Simulation summary

* Mg2VO4 (No. 74): r²SCAN D_calc 3.71 g/cm^3, energy relative to competing phases 17 meV/atom, E_coh per atom 5.62 eV/atom; vs lab value: Mg2VO4 (spinel, Fd-3m): density 3.66 g/cm³ (X-ray density)
* NiGeWO6 (No. 113): r²SCAN+U D_calc 7.40 g/cm^3, energy relative to competing phases 50 meV/atom
* RbBeSb (No. 198): r²SCAN atomic volume 28.8 Å3/atom
* cobalt dibromide (No. 58): r²SCAN+rVV10 net magnetic moment μ 0.00 μB/atom
* Fe3CoAl4 (No. 65), (210) surface plane: r²SCAN surface formation energy 2.12 J m-2
* CaRuInGe2 (No. 57): r²SCAN atomic volume 21.7 Å3/atom
* Ti4CrZn3Ga8 (No. 123): GGA-PBEsol D_calc 7.16 g/cm^3, energy relative to competing phases 35 meV/atom, electronic density of states at the Fermi level N(EF) 0.35 per eV per atom
* NaOH·H2O (C2/m): r²SCAN+rVV10 formation energy from the elements -1.28 eV/atom; vs lab value: NaOH(H2O) (Pbca): formation enthalpy -173.24 kcal/mol
* La2NbAg (No. 225), nonmagnetic calculation: r²SCAN formation energy from the elements 0.34 eV/atom
* GaHfN2 (No. 164): r²SCAN formation energy from the elements -1.10 eV/atom
* SrNb2O5 (No. 10): r²SCAN atomic volume 13.2 Å3/atom
* 1T-Sc2CCl2 (P-3m1): r²SCAN+rVV10 D_calc 3.18 g/cm^3, energy relative to competing phases -58 meV/atom, E_coh per atom 5.61 eV/atom